Simulation summary

Compound, Case, Method, Remark, (+1/0) charge transition level above the VBM of monoclinic ZrO2 [eV], Energy of the monoclinic ZrO2 CBM above the (+1/0) defect transition level [eV], (+1/0) charge transition level above the a-SiO2 VBM [eV], Depth of the (+1/0) defect level below the conduction band edge of amorphous SiO2 [eV]
H interstitial near the m-ZrO2(001)/a-SiO2 interface, "0.4 Å from interface 1 in a-SiO2, bonded to 1 O for q = +1 and to 2 Zr for q = -1", hybrid DFT (HSE06), "one site in one model; a metastable level; the H stays a proton, with its electrons on the stack's own atoms; this method missed its lab check", 5.01, 0.20, 5.55, 1.92